Relaxed structures from a DFT study of interstitial O near the interface of orthorhombic HfO2(100) on amorphous SiO2

They can include metastable forms and reference structures, such as a clean host or a free molecule. Learned potentials proposed many of the starting structures, and made any amorphous part.

A periodic cell (Hf50O175Si37, charge +2), relaxed in r2SCAN:
262
Lattice="11.2608 0 0 0.0512 11.2991 0 0 0 25.829" pbc="T T T"
O 9.645 7.975 0.01
O 11.154 10.229 0.041
O 6.692 1.087 0.136
O 2.866 6.005 0.146
O 4.924 7.647 0.237
O 9.257 1.913 0.303
O 0.335 6.765 0.336
O 7.23 8.846 0.274
O 4.847 4.159 0.413
O 2.451 10.925 0.368
Hf 2.379 1.842 0.97
Hf 9.059 4.111 0.953
Hf 1.078 4.958 0.977
Hf 3.567 9.328 1.129
Hf 11.25 8.584 1.194
Hf 6.798 10.699 1.241
Hf 5.866 2.793 1.34
Hf 4.616 5.883 1.3
Hf 10.411 0.615 1.429
Hf 8.187 7.383 1.407
O 8.745 10.702 1.748
O 4.209 1.601 1.789
O 10.856 3.685 1.841
O 6.55 6.186 1.875
O 1.859 8.426 1.879
O 7.654 3.322 2.416
O 2.004 3.39 2.437
O 5.317 10.053 2.4
O 0.938 1.088 2.451
O 3.179 5.568 2.639
O 8.849 5.587 2.578
O 9.884 7.905 2.554
O 6.452 1.02 2.713
O 4.149 7.877 2.666
O 10.991 10.191 2.671
O 0.706 6.112 2.95
O 5.273 4.012 3.021
O 7.474 8.613 3.013
O 3.015 10.665 3.006
O 9.755 1.615 3.117
Hf 4.596 0.518 3.605
Hf 0.244 2.841 3.615
Hf 7.024 5.098 3.641
Hf 2.407 7.295 3.616
Hf 9.228 9.664 3.705
Hf 7.907 1.81 4.007
Hf 3.408 4.062 4.005
Hf 10.25 6.285 4.014
Hf 5.632 8.554 3.973
Hf 1.254 10.838 3.973
O 3.468 1.962 4.454
O 10.278 4.22 4.513
O 5.792 6.493 4.488
O 1.237 8.747 4.497
O 8.042 11.051 4.524
O 0.496 1.284 5.017
O 7.252 3.558 5.049
O 5.03 10.316 5.024
O 2.728 5.806 5.106
O 9.512 8.081 5.052
O 1.653 3.54 5.209
O 8.417 5.811 5.213
O 10.661 10.34 5.237
O 6.124 1.298 5.293
O 3.913 8.049 5.261
O 4.634 4.245 5.721
O 0.156 6.512 5.729
O 6.894 8.789 5.712
O 2.447 11.04 5.715
O 9.103 2.02 5.752
Hf 0.053 8.602 6.249
Hf 2.286 1.798 6.257
Hf 9.053 4.072 6.274
Hf 4.544 6.32 6.27
Hf 6.803 10.86 6.267
Hf 10.303 0.629 6.583
Hf 5.822 2.871 6.643
Hf 1.345 5.117 6.641
Hf 8.066 7.398 6.592
Hf 3.629 9.64 6.61
O 10.881 3.954 7.147
O 6.38 6.203 7.131
O 1.9 8.515 7.129
O 8.619 10.779 7.15
O 4.097 1.735 7.186
O 0.816 1.133 7.577
O 9.842 7.931 7.635
O 7.599 3.422 7.705
O 3.13 5.642 7.682
O 5.385 10.203 7.673
O 8.739 5.66 7.835
O 10.975 10.168 7.784
O 6.479 1.153 7.931
O 1.973 3.374 7.901
O 4.264 7.936 7.871
O 0.749 6.237 8.347
O 9.72 1.723 8.405
O 5.235 3.952 8.416
O 7.473 8.516 8.373
O 3.051 10.776 8.365
Hf 9.161 9.702 8.847
Hf 4.71 0.634 8.934
Hf 0.164 2.884 8.905
Hf 6.928 5.186 8.889
Hf 2.478 7.408 8.862
Hf 1.186 10.824 9.097
Hf 10.159 6.412 9.171
Hf 7.884 1.898 9.31
Hf 3.409 4.019 9.31
Hf 5.652 8.679 9.311
O 1.178 8.746 9.632
O 10.28 4.344 9.798
O 5.725 6.586 9.753
O 3.497 1.952 9.947
O 8.135 11.168 9.907
O 0.581 1.257 10.094
O 2.727 5.809 10.238
O 9.524 8.14 10.233
O 5.064 10.434 10.303
O 10.625 10.366 10.314
O 7.276 3.691 10.392
O 8.358 5.942 10.409
O 3.834 8.175 10.514
O 6.136 1.461 10.594
O 1.591 3.543 10.586
O 4.633 4.267 11.034
O 11.282 6.562 11.006
O 2.165 10.876 11.016
O 9.119 2.171 11.093
O 6.904 8.87 11.07
Hf 9.037 4.225 11.449
Hf 4.455 6.354 11.39
Hf 0.08 8.673 11.393
Hf 2.15 1.592 11.457
Hf 6.718 10.934 11.649
Hf 9.985 0.428 11.667
Hf 1.242 5.26 11.813
Hf 8.186 7.49 11.853
Hf 5.94 3.043 12.084
O 1.825 8.344 12.227
Hf 3.343 9.69 12.195
O 6.24 6.193 12.391
O 10.848 3.957 12.471
O 0.302 1.462 12.618
O 8.455 11.039 12.551
O 3.024 5.857 12.827
O 9.853 8.146 12.85
O 3.465 0.809 12.858
O 4.446 7.918 12.903
O 10.959 10.269 12.897
O 8.803 5.71 12.954
O 6.078 1.25 13.086
O 5.234 10.311 13.103
O 1.937 3.249 13.205
O 7.625 3.626 13.215
Si 0.315 2.864 13.401
O 4.545 3.348 13.544
O 0.798 5.809 13.748
O 7.403 8.026 13.692
Si 4.804 0.476 13.762
Si 6.329 6.887 13.881
Si 10.299 9.243 13.991
O 2.691 9.808 14.106
Si 8.078 4.901 14.186
O 4.845 7.61 14.204
Si 2.268 6.078 14.319
Si 3.179 3.46 14.36
O 6.766 5.667 14.835
O 0.318 8.681 14.782
O 11.07 2.711 14.871
O 2.906 4.84 15.141
O 9.187 9.594 15.102
O 2.493 7.39 15.198
Si 1.878 8.89 15.153
O 4.748 0.653 15.377
O 2.839 2.291 15.425
O 9.082 4.812 15.432
O 0.399 0.298 15.945
Si 11.06 1.772 16.19
Si 4.078 1.801 16.351
O 9.546 7.319 16.371
O 5.012 3.137 16.493
O 9.501 1.584 16.563
Si 9.22 8.906 16.593
Si 9.531 5.739 16.714
O 1.836 9.523 16.651
Si 0.599 10.461 17.12
O 7.468 3.08 17.236
O 10.931 5.088 17.198
O 0.589 2.617 17.316
O 7.794 9.097 17.38
O 10.461 9.642 17.356
Si 6.009 3.575 17.699
Si 8.67 2.187 17.81
O 3.649 1.377 17.856
O 8.586 5.538 17.985
O 6.059 5.147 18.111
Si 11.111 3.785 18.163
O 0.946 11.277 18.472
O 8.034 0.968 18.643
O 9.706 3.113 18.66
Si 7.331 5.782 18.939
Si 7.088 8.88 18.857
O 5.549 2.73 18.998
O 5.475 9.029 19.143
Si 4.24 1.842 19.319
O 7.331 7.348 19.262
O 0.74 4.203 19.417
O 1.269 6.846 19.664
Si 8.443 0.082 19.927
O 7.812 9.924 19.856
Si 0.358 10.91 19.934
O 0.549 9.326 20.044
O 10.075 11.263 20
O 4.694 0.53 20.118
O 3.295 2.666 20.37
O 7.489 5.027 20.357
Si 1.189 5.391 20.379
O 3.088 8.69 20.366
Si 1.554 8.19 20.532
Si 4.696 8.763 20.563
O 2.666 5.122 20.949
O 1.033 0.429 21.108
O 7.998 0.872 21.24
O 5.111 4.337 21.179
O 5.203 7.412 21.31
Si 3.596 3.906 21.407
Si 6.618 4.606 21.648
Si 4.703 0.165 21.698
O 0.184 5.485 21.654
O 5.073 9.892 21.672
O 1.095 7.908 22.07
O 7.26 3.257 22.238
O 3.291 0.424 22.393
Si 7.258 1.661 22.395
Si 1.715 0.642 22.535
O 5.762 1.065 22.522
O 6.528 5.761 22.792
Si 0.452 6.599 22.797
Si 5.485 7.002 22.85
O 3.399 3.672 23.013
O 1.418 2.115 23.154
O 4.097 6.672 23.617
O 1.238 10.869 23.647
O 10.357 6.764 23.658
O 6.17 8.2 23.731
O 8.099 1.398 23.763
O 1.606 6.176 23.838
Si 2.528 2.859 24.104
Si 2.825 6.921 24.605
O 3.36 1.782 24.978
Si 7.896 1.927 25.244
Si 10.142 6.429 25.236
O 2.634 8.44 25.158
Si 5.858 8.669 25.225
Si 1.135 11.068 25.227
O 1.869 3.576 25.475
O 10.637 4.781 25.509
O 7.4 3.426 25.612
O 5.181 10.095 25.614
O 0.585 1.239 25.754
O 8.6 5.886 25.802

A periodic cell (Hf50O175Si37, charge +2), relaxed in r2SCAN:
262
Lattice="11.2608 0 0 0.0512 11.2991 0 0 0 25.829" pbc="T T T"
O 9.655 7.97 0.005
O 11.16 10.228 0.044
O 6.706 1.085 0.133
O 2.864 6.007 0.122
O 4.923 7.656 0.224
O 9.268 1.915 0.305
O 0.346 6.765 0.324
O 7.237 8.844 0.269
O 4.849 4.158 0.415
O 2.462 10.931 0.353
Hf 2.386 1.841 0.97
Hf 9.07 4.108 0.959
Hf 1.088 4.967 0.997
Hf 3.577 9.338 1.133
Hf 11.263 8.58 1.191
Hf 6.812 10.698 1.238
Hf 5.875 2.793 1.341
Hf 4.62 5.892 1.284
Hf 10.42 0.613 1.431
Hf 8.195 7.379 1.403
O 8.758 10.7 1.744
O 4.22 1.592 1.776
O 10.869 3.685 1.847
O 6.557 6.179 1.864
O 1.872 8.423 1.875
O 0.951 1.081 2.449
O 7.668 3.316 2.417
O 2.015 3.381 2.442
O 5.329 10.047 2.391
O 9.897 7.898 2.547
O 3.184 5.558 2.62
O 8.86 5.584 2.573
O 6.464 1.017 2.712
O 4.163 7.869 2.655
O 11.002 10.186 2.671
O 0.718 6.109 2.94
O 5.287 3.998 3.022
O 7.489 8.61 3.003
O 3.027 10.658 2.992
O 9.77 1.613 3.118
Hf 4.61 0.512 3.601
Hf 0.259 2.833 3.62
Hf 7.037 5.09 3.638
Hf 2.426 7.289 3.615
Hf 9.245 9.656 3.705
Hf 7.922 1.806 4.011
Hf 3.425 4.053 4
Hf 10.264 6.279 4.013
Hf 5.648 8.548 3.965
Hf 1.267 10.832 3.972
O 3.484 1.955 4.446
O 10.301 4.216 4.516
O 5.801 6.486 4.473
O 1.256 8.741 4.49
O 8.064 11.047 4.519
O 0.513 1.276 5.015
O 7.272 3.552 5.048
O 9.535 8.072 5.045
O 5.05 10.309 5.007
O 2.746 5.795 5.095
O 1.673 3.53 5.213
O 8.436 5.804 5.198
O 3.926 8.041 5.245
O 10.68 10.334 5.243
O 6.147 1.289 5.296
O 4.653 4.235 5.716
O 0.178 6.502 5.724
O 6.921 8.781 5.693
O 2.465 11.034 5.706
O 9.126 2.012 5.756
Hf 0.077 8.594 6.249
Hf 2.303 1.788 6.261
Hf 9.075 4.066 6.276
Hf 4.563 6.31 6.261
Hf 6.831 10.85 6.263
Hf 10.33 0.625 6.592
Hf 5.839 2.862 6.645
Hf 1.363 5.102 6.642
Hf 8.095 7.391 6.58
Hf 3.645 9.633 6.595
O 6.406 6.194 7.101
O 1.914 8.511 7.13
O 4.118 1.718 7.175
O 10.904 3.941 7.157
O 8.647 10.775 7.156
O 0.841 1.119 7.577
O 9.873 7.923 7.628
O 5.402 10.192 7.633
O 7.618 3.415 7.701
O 3.151 5.629 7.674
O 8.761 5.654 7.812
O 4.272 7.931 7.84
O 11.012 10.161 7.795
O 6.512 1.141 7.943
O 1.994 3.364 7.916
O 0.776 6.223 8.347
O 7.511 8.519 8.343
O 9.75 1.719 8.424
O 5.244 3.925 8.416
O 3.079 10.76 8.367
Hf 9.205 9.7 8.849
Hf 4.731 0.63 8.928
Hf 0.19 2.866 8.924
Hf 6.934 5.183 8.878
Hf 2.507 7.385 8.852
Hf 1.229 10.776 9.121
Hf 10.183 6.385 9.159
Hf 7.91 1.914 9.321
Hf 3.421 4.009 9.329
Hf 5.684 8.664 9.258
O 5.689 6.562 9.668
O 1.227 8.718 9.662
O 10.276 4.317 9.801
O 8.248 11.205 9.949
O 3.521 1.936 9.968
O 0.645 1.208 10.084
O 2.735 5.805 10.243
O 9.574 8.131 10.215
O 5.149 10.421 10.226
O 10.679 10.332 10.325
O 7.282 3.694 10.386
O 8.381 5.947 10.363
O 3.878 8.154 10.514
O 6.167 1.442 10.596
O 1.607 3.53 10.621
O 4.654 4.264 11.039
O 11.255 6.524 11.023
O 6.967 8.904 10.962
O 9.116 2.201 11.145
O 2.285 10.808 11.118
Hf 4.478 6.358 11.399
Hf 0.113 8.627 11.416
Hf 2.169 1.547 11.479
Hf 9.026 4.264 11.464
Hf 9.945 0.404 11.636
Hf 6.712 10.923 11.641
Hf 8.221 7.52 11.793
Hf 1.271 5.273 11.852
Hf 5.926 3.028 12.071
O 6.377 6.336 12.147
Hf 3.356 9.437 12.25
O 1.832 8.132 12.253
O 10.843 4.027 12.498
O 0.274 1.48 12.576
O 8.445 11.022 12.564
O 3.099 5.707 12.811
O 8.786 5.795 12.948
O 9.85 8.164 12.861
O 10.964 10.279 12.888
O 3.474 1.1 12.985
O 5.126 10.363 13.028
O 6.098 1.247 13.104
O 7.471 3.796 13.196
O 4.599 7.709 13.154
O 1.883 3.26 13.25
Si 0.255 2.865 13.38
O 7.256 8.288 13.502
O 4.577 3.412 13.594
Si 6.09 7.207 13.551
Si 4.791 0.511 13.761
O 0.969 5.854 13.816
Si 10.273 9.28 13.989
Si 7.845 5.135 14.121
O 2.658 9.846 14.094
Si 3.176 3.272 14.297
Si 2.499 6.155 14.31
O 6.54 6.034 14.612
O 10.957 2.71 14.83
O 0.279 8.729 14.81
O 9.141 9.621 15.087
O 3.982 5.609 15.221
O 2.486 7.485 15.206
Si 1.839 8.966 15.165
O 2.826 4.684 15.252
O 4.771 0.633 15.392
O 8.736 4.956 15.443
O 2.816 2.208 15.45
O 0.329 0.32 15.921
Si 10.981 1.789 16.161
Si 4.075 1.75 16.383
O 9.458 7.368 16.389
O 4.96 3.119 16.521
O 9.433 1.591 16.56
Si 9.152 8.956 16.589
Si 9.384 5.784 16.696
O 1.789 9.594 16.667
O 10.788 5.061 17.056
Si 0.529 10.509 17.119
O 0.53 2.655 17.258
O 7.418 3.084 17.264
O 7.727 9.159 17.377
O 10.394 9.687 17.358
Si 5.962 3.583 17.715
Si 8.624 2.191 17.82
O 3.648 1.328 17.888
O 8.558 5.572 18.046
Si 11.034 3.824 18.091
O 6.015 5.158 18.107
O 0.795 0.055 18.462
O 8.013 0.962 18.655
O 9.67 3.12 18.653
Si 7.036 8.918 18.855
O 5.507 2.751 19.022
Si 7.267 5.808 18.952
O 7.242 7.377 19.241
O 5.429 9.098 19.161
Si 4.219 1.838 19.348
O 0.68 4.301 19.312
O 1.258 6.901 19.642
O 7.795 9.921 19.869
Si 0.317 10.954 19.938
Si 8.405 0.087 19.951
O 0.539 9.373 20.011
O 10.035 11.284 20.084
O 4.705 0.556 20.172
Si 1.153 5.435 20.326
O 3.248 2.663 20.374
O 7.428 5.057 20.369
O 3.063 8.733 20.399
Si 1.527 8.235 20.526
Si 4.671 8.803 20.585
O 2.624 5.125 20.89
O 1.029 0.456 21.1
O 7.912 0.881 21.241
O 5.061 4.347 21.191
O 5.19 7.441 21.304
Si 3.543 3.919 21.394
O 0.162 5.514 21.612
Si 6.568 4.617 21.658
O 5.05 9.911 21.716
Si 4.69 0.185 21.751
O 1.038 7.943 22.053
O 7.217 3.272 22.246
O 3.267 0.452 22.418
Si 7.224 1.678 22.419
Si 1.688 0.657 22.539
O 5.735 1.077 22.6
O 6.491 5.772 22.801
Si 0.428 6.615 22.771
Si 5.469 7.027 22.843
O 3.332 3.707 23
O 1.379 2.122 23.168
O 4.078 6.705 23.602
O 10.341 6.75 23.648
O 1.215 10.872 23.641
O 6.17 8.214 23.724
O 8.112 1.423 23.759
O 1.593 6.2 23.804
Si 2.494 2.875 24.102
Si 2.805 6.935 24.59
O 3.353 1.807 24.965
Si 7.907 1.932 25.247
Si 10.148 6.424 25.23
O 2.617 8.448 25.159
Si 5.862 8.677 25.22
Si 1.136 11.068 25.223
O 1.856 3.582 25.484
O 10.647 4.781 25.515
O 7.406 3.428 25.619
O 5.188 10.104 25.612
O 0.59 1.239 25.755
O 8.609 5.88 25.799

A periodic cell (Hf50O175Si37, charge +2), relaxed in r2SCAN:
262
Lattice="11.2608 0 0 0.0512 11.2991 0 0 0 25.829" pbc="T T T"
O 9.651 7.97 -0.001
O 11.161 10.229 0.036
O 6.7 1.084 0.139
O 2.864 6.007 0.133
O 4.92 7.655 0.225
O 9.264 1.914 0.31
O 0.34 6.761 0.327
O 7.233 8.843 0.269
O 4.845 4.156 0.421
O 2.46 10.93 0.357
Hf 2.386 1.842 0.968
Hf 9.067 4.107 0.958
Hf 1.082 4.961 0.992
Hf 3.571 9.336 1.135
Hf 11.259 8.58 1.184
Hf 6.809 10.695 1.242
Hf 5.87 2.791 1.345
Hf 4.618 5.892 1.288
Hf 10.42 0.612 1.429
Hf 8.193 7.378 1.399
O 8.756 10.698 1.743
O 4.216 1.59 1.781
O 10.865 3.682 1.847
O 6.555 6.178 1.867
O 1.866 8.421 1.877
O 0.949 1.08 2.449
O 7.665 3.314 2.419
O 2.012 3.381 2.441
O 5.326 10.045 2.396
O 9.895 7.896 2.543
O 3.189 5.557 2.63
O 8.857 5.582 2.572
O 6.461 1.014 2.714
O 4.158 7.867 2.655
O 11 10.184 2.668
O 0.716 6.103 2.942
O 5.285 3.992 3.029
O 7.485 8.608 3.002
O 3.024 10.654 2.995
O 9.768 1.608 3.119
Hf 4.607 0.51 3.603
Hf 0.256 2.83 3.619
Hf 7.034 5.087 3.638
Hf 2.421 7.286 3.615
Hf 9.241 9.653 3.701
Hf 7.919 1.802 4.01
Hf 3.42 4.05 4.003
Hf 10.261 6.275 4.01
Hf 5.644 8.545 3.965
Hf 1.263 10.828 3.971
O 3.478 1.951 4.449
O 10.295 4.211 4.516
O 5.797 6.483 4.477
O 1.249 8.737 4.491
O 8.058 11.043 4.517
O 0.507 1.272 5.016
O 9.528 8.069 5.041
O 5.044 10.306 5.013
O 7.267 3.549 5.05
O 2.738 5.792 5.101
O 1.667 3.525 5.213
O 8.429 5.799 5.198
O 3.92 8.038 5.244
O 10.675 10.329 5.24
O 6.14 1.286 5.292
O 4.646 4.232 5.722
O 0.17 6.498 5.723
O 6.912 8.778 5.694
O 2.459 11.029 5.706
O 9.119 2.007 5.757
Hf 0.069 8.589 6.247
Hf 2.3 1.782 6.261
Hf 9.066 4.063 6.276
Hf 4.556 6.308 6.261
Hf 6.824 10.847 6.262
Hf 10.323 0.617 6.589
Hf 5.837 2.857 6.644
Hf 1.354 5.099 6.641
Hf 8.084 7.388 6.577
Hf 3.642 9.629 6.598
O 6.395 6.191 7.109
O 1.907 8.507 7.128
O 8.641 10.765 7.148
O 4.115 1.715 7.176
O 10.893 3.939 7.161
O 0.835 1.115 7.58
O 9.861 7.919 7.622
O 5.402 10.184 7.646
O 7.612 3.412 7.704
O 3.145 5.622 7.678
O 8.749 5.647 7.812
O 4.264 7.926 7.841
O 11 10.156 7.798
O 6.507 1.137 7.932
O 1.984 3.36 7.911
O 0.767 6.226 8.339
O 7.499 8.5 8.345
O 9.742 1.714 8.418
O 5.246 3.921 8.422
O 3.071 10.757 8.359
Hf 2.498 7.383 8.847
Hf 4.733 0.613 8.927
Hf 0.18 2.858 8.92
Hf 6.924 5.188 8.886
Hf 9.185 9.697 8.851
Hf 10.165 6.393 9.149
Hf 1.221 10.781 9.114
Hf 7.905 1.904 9.315
Hf 3.424 4.001 9.312
Hf 5.679 8.647 9.275
O 5.656 6.546 9.687
O 1.222 8.726 9.655
O 10.299 4.325 9.821
O 3.521 1.934 9.941
O 8.209 11.192 9.919
O 0.618 1.202 10.095
O 2.713 5.791 10.244
O 9.562 8.134 10.214
O 10.664 10.337 10.33
O 5.109 10.403 10.256
O 7.279 3.69 10.389
O 8.381 5.942 10.37
O 3.858 8.132 10.511
O 6.158 1.431 10.581
O 1.603 3.503 10.601
O 11.264 6.546 10.979
O 6.959 8.9 10.962
O 9.124 2.194 11.135
O 4.616 4.26 11.055
O 2.298 10.824 11.087
Hf 4.436 6.341 11.436
Hf 0.1 8.64 11.408
Hf 2.187 1.539 11.465
Hf 9.021 4.258 11.476
Hf 6.731 10.919 11.635
Hf 9.995 0.422 11.656
Hf 1.233 5.242 11.762
Hf 8.211 7.521 11.817
Hf 5.94 3.023 12.051
O 6.359 6.31 12.137
O 1.848 8.197 12.225
Hf 3.407 9.468 12.204
O 10.845 4.004 12.512
O 8.472 11.026 12.537
O 0.338 1.492 12.602
O 3.501 1.117 12.949
O 2.938 5.772 12.869
O 9.859 8.175 12.861
O 10.993 10.285 12.898
O 8.771 5.79 12.958
O 5.151 10.374 13.041
O 6.122 1.254 13.094
O 4.604 7.702 13.123
O 7.494 3.774 13.184
O 1.902 3.357 13.286
Si 0.298 2.876 13.411
O 7.261 8.24 13.524
O 4.629 3.438 13.571
O 0.69 6.108 13.617
Si 6.083 7.178 13.551
Si 4.805 0.534 13.75
Si 10.319 9.27 13.999
O 2.687 9.883 14.047
Si 7.821 5.12 14.122
Si 3.236 3.397 14.298
Si 2.149 6.202 14.313
O 6.475 5.967 14.594
O 10.963 2.687 14.845
O 0.34 8.716 14.799
O 3.229 4.887 15.149
O 2.606 7.501 15.115
Si 1.911 8.972 15.122
O 9.195 9.614 15.104
O 4.755 0.684 15.376
O 2.852 2.349 15.455
O 1.808 5.023 15.541
O 8.707 4.964 15.453
O 0.373 0.308 15.931
Si 11.005 1.768 16.177
Si 4.095 1.82 16.367
O 9.495 7.354 16.393
O 5.024 3.158 16.52
O 9.46 1.561 16.588
Si 9.212 8.945 16.604
O 1.871 9.584 16.631
Si 9.385 5.772 16.699
O 10.781 5.024 17.037
Si 0.607 10.482 17.112
O 0.55 2.628 17.28
O 7.464 3.107 17.278
O 7.797 9.159 17.409
O 10.478 9.651 17.358
Si 6.007 3.602 17.733
Si 8.647 2.186 17.836
O 3.657 1.388 17.865
Si 11.054 3.809 18.094
O 6.052 5.176 18.132
O 8.591 5.581 18.072
O 0.899 0.001 18.465
O 7.989 0.978 18.667
O 9.696 3.107 18.673
Si 7.079 8.923 18.877
O 5.534 2.761 19.027
Si 7.305 5.82 18.983
O 5.463 9.084 19.156
Si 4.232 1.858 19.334
O 0.703 4.31 19.301
O 7.295 7.388 19.281
O 1.265 6.904 19.644
Si 8.433 0.104 19.947
O 7.809 9.943 19.898
Si 0.351 10.948 19.926
O 10.017 0.007 19.977
O 4.695 0.552 20.136
O 0.534 9.367 20.06
Si 1.169 5.437 20.325
O 3.269 2.675 20.372
O 7.456 5.063 20.396
O 3.077 8.731 20.378
Si 1.543 8.231 20.537
Si 4.685 8.797 20.572
O 2.641 5.133 20.892
O 1.025 0.465 21.102
O 5.081 4.35 21.198
O 8.007 0.904 21.258
O 5.193 7.437 21.305
Si 3.56 3.927 21.398
O 0.176 5.506 21.611
Si 4.696 0.187 21.717
Si 6.584 4.62 21.677
O 5.057 9.913 21.695
O 1.08 7.921 22.069
O 7.236 3.275 22.264
O 3.281 0.463 22.399
Si 7.254 1.679 22.413
Si 1.701 0.663 22.534
O 5.763 1.074 22.543
O 6.494 5.777 22.817
Si 0.443 6.6 22.777
Si 5.467 7.029 22.847
O 3.346 3.709 23.003
O 1.391 2.127 23.164
O 4.074 6.706 23.604
O 10.35 6.745 23.646
O 1.234 10.876 23.639
O 6.162 8.223 23.724
O 8.107 1.411 23.771
O 1.595 6.176 23.82
Si 2.505 2.877 24.103
Si 2.804 6.929 24.597
O 3.358 1.805 24.966
Si 10.146 6.421 25.228
O 2.609 8.443 25.162
Si 5.857 8.679 25.222
Si 1.139 11.069 25.22
Si 7.902 1.928 25.254
O 1.86 3.581 25.483
O 10.643 4.777 25.513
O 7.402 3.426 25.622
O 5.183 10.104 25.617
O 0.59 1.239 25.753
O 8.606 5.88 25.797
